Compound & Space group & Case & measured & Functional & Result \\
\hline
AuNiZrSi$_2$ & I$\bar{4}$m2, No. 119 & in the ZrNiCuSi$_2$ lattice & - & DFT (r2SCAN) & electronic density of states near the Fermi level (within about 0.2 eV) 0.313 states/eV per atom; isotropic shear modulus μ (Hill approximation) 88.58 GPa; polycrystalline Young's modulus (Hill) 238.3 GPa; elastic constant C$_{11}$ 323.0 GPa; elastic constant C$_{12}$ 192.3 GPa; elastic constant C$_{13}$ 225.4 GPa \\
BaGe2 & P6/mmm & on the lattice of BaSi2 & - & DFT (PBEsol) & electronic density of states near the Fermi level (within about 0.2 eV) 0.553 states/eV per atom; avg. Fermi velocity v$_F$ 5.753 10⁵ m/s \\
Al$_5$Ni$_4$Pt & P4/m, No. 83 & - & - & BLYP & electronic density of states near the Fermi level (within about 0.2 eV) 0.374 states/eV per atom \\
Ga$_2$Hf$_6$B & P4/mmm, No. 123 & - & - & MS2 & electronic density of states near the Fermi level (within about 0.2 eV) 0.652 states/eV per atom \\
Ca2Co3Au & R-3m & - & - & HSEsol & electronic density of states near the Fermi level (within about 0.2 eV) 0.184 states/eV per atom; spin polarisation in the vicinity of the Fermi level 22.12 %; largest single-site spin moment (m$_{max}$) 1.880 μ_B \\
SnIn$_2$Au$_6$ & C2/m, No. 12 & - & - & BEEF-vdW & electronic density of states near the Fermi level (within about 0.2 eV) 0.316 states/eV per atom \\
Pt$_3$W & P6$_3$/mmc, No. 194 & - & - & DFT (PBEsol) & electronic density of states near the Fermi level (within about 0.2 eV) 0.578 states/eV per atom \\
Mn5Pd & Pmmm & - & - & TASK & electronic density of states near the Fermi level (within about 0.2 eV) 0.925 states/eV per atom \\
TiMo$_2$SiC$_4$ & P3m1, No. 156 & - & - & DFT-LDA & electronic density of states near the Fermi level (within about 0.2 eV) 0.522 states/eV per atom \\
SnGeCSi$_5$ & P222, No. 16 & uniaxial [001] strain of +1.5% & - & DFT (r2SCAN) & electronic density of states near the Fermi level (within about 0.2 eV) 0.109 states/eV per atom; E$_{strain}$ 1.763 meV atom⁻¹; axial stress under uniaxial loading (tensile positive) 2.010 GPa \\
NbWRuNi$_{5}$ & Pmm2 & - & - & DFT-LDA & electronic density of states near the Fermi level (within about 0.2 eV) 1.235 states/eV per atom \\
Mn2Cu3Al & P4mm & - & Mn2Cu3Al (cubic, Fd-3m): ordered moment = 4.5 μB (for Mn, 4.2 K) & DFT (r2SCAN) & electronic density of states near the Fermi level (within about 0.2 eV) 0.396 states/eV per atom; spin polarisation in the vicinity of the Fermi level -28.11 %; largest single-site spin moment (m$_{max}$) 3.901 μ_B \\
Al$_3$Ga$_2$NiZr$_3$ & P$\bar{6}$2m, No. 189 & - & - & TM & electronic density of states near the Fermi level (within about 0.2 eV) 0.727 states/eV per atom \\
Sc4Ti2N & I4/mmm & - & - & DFT (PBEsol) & electronic density of states near the Fermi level (within about 0.2 eV) 1.500 states/eV per atom; spin polarisation in the vicinity of the Fermi level 3.75 %; largest single-site spin moment (m$_{max}$) 0.912 μ_B \\
PdMn$_2$Hf$_3$ & P4/mmm, No. 123 & (110) biaxial strain, ε = -2% & - & DFT (PBEsol) & electronic density of states near the Fermi level (within about 0.2 eV) 0.537 states/eV per atom; E$_{strain}$ 11.39 meV atom⁻¹; half-trace of the in-plane stress tensor (compression negative) -5.726 GPa \\
Pb$_4$CuMnSc$_2$ & Amm2, No. 38 & - & - & DFT (PBEsol) & electronic density of states near the Fermi level (within about 0.2 eV) 0.711 states/eV per atom; spin polarisation in the vicinity of the Fermi level -19.65 %; largest single-site spin moment (m$_{max}$) 3.203 μ_B \\
HfZrTi2Fe2Ru2 & P-4m2 & - & - & r2SCAN-L & electronic density of states near the Fermi level (within about 0.2 eV) 0.262 states/eV per atom \\
Ir$_3$Pd$_3$PtFe & Pmm2, No. 25 & in the FePtPd$_3$Ni$_3$ lattice & - & DFT (PBEsol) & electronic density of states near the Fermi level (within about 0.2 eV) 0.979 states/eV per atom; spin polarisation in the vicinity of the Fermi level -3.26 %; largest single-site spin moment (m$_{max}$) 2.631 μ_B \\
InPt$_2$Sc$_3$ & P4/mmm, No. 123 & - & - & revTPSS & electronic density of states near the Fermi level (within about 0.2 eV) 0.677 states/eV per atom \\
PdAu2Sn4 & R-3m & - & - & hybrid DFT (HSE06) & electronic density of states near the Fermi level (within about 0.2 eV) 0.368 states/eV per atom \\
ZrTi2PtSi4 & Pm & +1.6% biaxial strain in the (001) plane, other dimensions held & - & optPBE-vdW & electronic density of states near the Fermi level (within about 0.2 eV) 0.541 states/eV per atom \\
AlCu$_2$Sr$_2$ & R$\bar{3}$m, No. 166 & biaxially strained by +2.4% in the (0001) plane, cell otherwise fixed & - & optB88-vdW & electronic density of states near the Fermi level (within about 0.2 eV) 0.677 states/eV per atom \\
Sn3Ge2Si3 & P3m1 & - & - & mBEEF & electronic density of states near the Fermi level (within about 0.2 eV) 0.143 states/eV per atom \\
Co$_4$Ir$_3$ & R3m, No. 160 & - & - & HSEsol & electronic density of states near the Fermi level (within about 0.2 eV) 0.446 states/eV per atom; spin polarisation in the vicinity of the Fermi level -23.16 %; largest single-site spin moment (m$_{max}$) 2.193 μ_B \\